Simulation summary

r²SCAN run on La2AlGe2 (Immm) finished: G-modulus = 44 GPa, Young's modulus E = 109 GPa
r²SCAN run on tetragonal Ir₂Hf (I4₁/amd) finished: RMS Fermi velocity v_F,rms = 5.17 10⁵ m/s, ω_p,a = 5.48 eV, ħω_p,b = 5.48 eV, c-axis plasma frequency = 2.84 eV